Simulation summary

rhombohedral Lu₃Pt₄ (R3̄, No. 148), crystal structure from r2SCAN / HSE06 + Boltzmann transport with a constant mean free path (remark: not checked against measurements) / [ρ(B) − ρ(0)]/ρ(0) (orbital, B ⊥ J, mean of three axes, Bλ = 100 T nm): 2.7 % / [ρ(B) − ρ(0)]/ρ(0) (orbital, B ⊥ J, mean of three axes, Bλ = 1000 T nm): 61 % / orbital Δρ/ρ (B ∥ I, three-axis average, Bℓ = 100 T nm): 1.5 % / orbital Δρ/ρ (B ∥ I, three-axis average, Bℓ = 1000 T nm): 26 %
SiO2 on Si(111), Si atom (bonded to 1 O at 1.67 Å and 3 Si at 2.32 to 2.38 Å; 5.4 Å from the defect's centre; 0.8 Å into the Si from the interface) at interstitial H (charge +1; 1.2 Å into the amorphous SiO2 from the interface) in a stack / PBEsol ΔSCF on HSE06 geometries (remark: atoms' shifts narrowly missed their lab check; one small model of the interface; a lower structure may be missing; the frozen core made Si's shifts 12% too large in test molecules) / Si 2p CLS vs. the average BE inside defect-free Si: 1.15 eV / initial-state part of ΔE_B(Si 2p) w.r.t. the mean E_B of interior sites in the Si with the defect absent: 0.85 eV / total minus initial-state Si 2p binding energy shift, both relative to the interior average of the defect-free Si: 0.30 eV
reaction HI* + O* → OH* + I* on W(110) / r2SCAN+rVV10//rev-vdW-DF2 (remark: the same calculation in rev-vdW-DF2 missed its lab check) / energy barrier measured from the isolated adsorbed reactants: 0.20 eV
hexagonal GeO₂, germanium-site titanium (Ti_Ge) / r²SCAN (remark: this charge state isn't settled) / Bader charge on Ti for defect charge state q = +3: 2.28 e / Bader charge on Ti for defect charge state q = 0: 2.31 e
gas-phase dissociation GeCl3(OtBu)⁺ → GeCl3⁺ + OtBu / ωB97M-V//ωB97X-D3(BJ) (remark: not checked against measurements; the ion is at best metastable) / 0 K dissociation energy: 2.49 eV
amorphous InGaO_x (In/Ga = 2/1), Ga atom (bonded to 5 O at 1.87 to 2.32 Å), defect-free, melt-quenched sample 2 / r²SCAN (remark: such values missed their lab check; a learned potential made the glass) / ⁷¹Ga quadrupolar coupling constant C_Q: 22.2 MHz / asymmetry parameter η of the electric field gradient tensor: 0.67
fcc Cu(111) / fluorite AuAl2(110) junction, lower crystal first, 14:3 ratio of surface cells, max. strain 1.5%, 4° between close-packed directions of adjacent crystals / GGA-PBEsol (remark: the same calculation in r2SCAN missed its lab check; an idealized interface) / work of adhesion of AuAl₂ on Cu: 2.64 J/m²
amorphous mixed oxide of indium, gallium and zinc in the atomic proportions 1:2:1, O atom (neighbours Ga at 1.92 Å (which has 5 O), Zn at 1.92 Å (4 O), Zn at 1.95 Å (4 O), In at 2.41 Å (6 O)), no defects, quench #4, broadening = 1 eV, energy calibrated to expt. ZnO peak / r2SCAN with half a core hole (remark: such values missed their lab check; a learned potential made the glass) / O K-edge absorption onset at a cross section of 0.25 Mb: 532.14 eV / O K-edge absorption centroid position in the 528–548 eV window: 539.44 eV / position of the 1st of 3 absorption peaks at the O K edge: 534.9 eV / position of the 2nd of 3 oxygen K-edge absorption peaks: 538.5 eV / O K-edge XANES peak position (peak 3 of 3): 541.8 eV
bixbyite In₂O₃, indium-site technetium (Tc_In), ground-state structure at each charge state q / DD-r2SCAN (remark: the supercell may bias an open shell's anisotropy; not checked against measurements) / minimum dE_f/dε over defect orientations for biaxial tensile strain in the (001) plane, q = +2, E_F at the VBM: 34 meV/% / biaxial strain coefficient of the defect formation energy ((001) plane, tensile positive), highest value over all orientations, charge state +2, Fermi energy at the valence-band edge: 50 meV/% / minimum ∂E_form/∂ε over orientations, uniaxial tension along [110] with lateral relaxation, charge state +2, Fermi level at E_v: 10 meV/% / maximum strain derivative of the defect formation energy over orientations, uniaxial tension along [110], charge state +2, Fermi level at the VBM: 17 meV/%
the reaction MoO(OH)Br2* → MoOBr2* + OH* on Mo(321) / r2SCAN+rVV10//rev-vdW-DF2 (remark: this method puts whole depositions too far uphill; a pose with a barely broken bond is lower) / reaction energy for separately adsorbed reactants and products: -0.58 eV
w-Zn₀.₆₇Mg₀.₃₃O with 2.08% S on the anion sublattice, fully relaxed, single Zn₃₂Mg₁₆O₄₇S SQS, single domain / r2SCAN+rVV10 / piezoelectric tensor component e33 at fixed internal coordinates: -0.48 C/m2 / ionic contribution to the piezoelectric coefficient e33: 1.94 C/m2 / C33 at fixed internal atomic coordinates: 290 GPa
CHNH₂* dissociation to CHNH* + H* on Si-terminated PtSi(011) (cell axes ordered b < a < c) / optB88-vdW//rev-vdW-DF2 (remark: not checked against measurements) / reaction energy for separately adsorbed reactants and products: -0.16 eV
gas-phase reaction BCl2(OMe) → BCl2 + OMe / ωB97M(2)//PBE0-D3(BJ) (remark: not checked against measurements) / reaction enthalpy for bond cleavage at 298 K: 570.7 kJ/mol
a-Ga₂O₃, Ga atom (bonded to 5 O at 1.82 to 2.23 Å), defect-free, melt-quenched sample 1 / r2SCAN with semicore states (remark: such values missed their lab check; a learned potential made the glass; the sign means little, as η is near 1) / ⁷¹Ga quadrupolar coupling constant C_Q: -12.0 MHz
NH₂/NH-terminated amorphous Si₃N₄ (4.3 NH₂/nm², 4.3 NH/nm²), reaction NH2* + OctPO3H2 → C8H18O3P* + NH3 (OctPO3H2 = octylphosphonic acid), 2.33 nm² supercell, gas pressure 10 Pa / transition-state theory on HSE06-D3(BJ)//r2SCAN+rVV10 (remark: not checked against measurements; its edge-sharing tetrahedra may be unusually reactive; one patch of a glass that a learned potential made; other bonds change too; the slab has a lower form; with estimated vibrations) / Arrhenius activation energy for desorption of the gaseous product at 250 °C: 0.81 eV / log10 k_des (k_des in s⁻¹) for the gaseous product at 250 °C: 8.5
GaN, silicon–lithium defect pair (Si_Ga–Li_Ga), defect charge -1, Cs point symmetry / HSE06 at r2SCAN's lattice (remark: further local modes may be missing) / minimum Si-N bond distance at the defect site: 1.722 Å
two-atom system of uncharged C and In in free space, lowest state found, impact parameter b = 0, vs. E_cm / scalar-relativistic LDA (remark: not checked against measurements) / minimum approach distance at an energy of 1000 eV: 0.4207 Å / minimum approach distance at an energy of 3000 eV: 0.2691 Å
Si, iron–tin defect pair (Feᵢ–Sn_Si), charge +1, spin 3/2, about C2v symmetry, nucleus: Si with 4 Si at 2.35 to 2.36 Å, 4.55 Å from the atom with the most spin, mean of 2 alike / PBEsol on HSE06 geometries / net spin within the atom's Voronoi cell: 0.006 electrons
gas-phase reaction Si2H6 → SiH3SiH2 + H / a collision-limit estimate on PBE0-D3(BJ) with Lindemann falloff (remark: not checked against measurements) / log10 of the upper-bound first-order rate constant (s⁻¹) at 300 °C under 100 Pa of N₂: -14.7
extra Cd atom in organosilicate glass (SiCOH) whose bridges are one-quarter CH₂, mean over the most stable site of each cell / DD-PBE0 on r2SCAN geometries (remark: not checked against measurements; the glass is a bond-switching model) / (2+/1+) charge transition level above the VBM: 2.91 eV / (1+/0) charge transition level above the VBM: 3.35 eV
two-atom system of uncharged Li and Ir in free space, pair energy minus the sum of the isolated-atom energies, lowest state found / scalar-relativistic PBE0 (remark: not checked against measurements; lacks spin-orbit coupling, which matters here) / interaction energy at a separation of 1.3 Å: 6.075 eV / interaction energy at a separation of 1.4 Å: 3.477 eV / interaction energy at a separation of 1.5 Å: 1.780 eV / interaction energy at a separation of 1.6 Å: 0.588 eV / interaction energy at a separation of 1.8 Å: -1.087 eV / interaction energy at a separation of 2 Å: -1.965 eV
triclinic ordered Hf₀.₅Zr₀.₅O₂ (P1̄, No. 2), hafnium-site gold (Au_Hf), chemically ordered alloy / HSE (remark: spin-orbit coupling matters here, and is left out; less sure for a partly filled d or f shell; the host's gap may be too narrow) / (1+/1−) charge transition level above the VBM: 1.37 eV / (1+/1−) charge transition level below the CBM: 4.08 eV
two-atom system of uncharged Zr and Pt in free space, energies in the center-of-mass system, classical scattering by the repulsive branch of the lowest state identified / scalar-relativistic Hartree-Fock (remark: not checked against measurements) / transport cross-section σ_tr at E = 100 eV: 4.98 Å² / transport cross-section σ_tr at E = 300 eV: 3.33 Å² / transport cross-section σ_tr at E = 1000 eV: 1.97 Å² / transport cross-section σ_tr at E = 3000 eV: 1.09 Å²
bare Cu(111) surface, Cl atom (bonded to 3 Cu of the surface; one of 3 alike) of reacted AsCl3 (split into As (on Cu) and 3 × Cl (on Cu)), adsorbed at a surface density of 1.14 × 10¹⁴ per cm² / PBEsol ΔSCF on r2SCAN+rVV10 geometries (remark: not checked against measurements; other products may be lower) / Cl 2p3/2 binding energy plus the adsorbate-free surface's work function minus the 2p3/2 binding energy of Cl bonded to As in gaseous AsCl₃: -2.72 eV